Crystal; Case; Method; Remark; log10 of the frequency factor for reaction of the adsorbed molecule in s⁻¹ at 250 °C; log10 of the surface reaction rate constant relative to the adsorbed state, k in s⁻¹, T = 250 °C
amorphous SiO2 with 4.1 OH/nm²; reaction O-H* + Ru(C6H6)(chd) → O-Ru(chd)(C6H6·H)* (Ru(C6H6)(chd) = (benzene)(1,3-cyclohexadiene)ruthenium), 1.45 nm² slab cell, gas phase at 10 Pa; transition-state theory on r²SCAN+rVV10; "this method missed its lab check on sticking probabilities; a lower path may exist; one patch of a glass that a learned potential made; the slab has a lower form; with estimated vibrations"; 12.5; -4.1
bare (0001) face of ruthenium; "reaction [C6H5N]H* + HfCp(NMe2)3 → [C6H5N]Hf(C5H5)(NMe2)2* + HNMe2 (HfCp(NMe2)3 = (cyclopentadienyl)tris(dimethylamido)hafnium) at a full inhibitor layer of aniline (bound by aniline → C6H6N* + ½ H2; 1.9 per nm²), 1.57 nm² slab cell, gas phase at 10 Pa"; transition-state theory on r²SCAN+rVV10; "not checked against measurements; with estimated vibrations"; 8.4; 2.8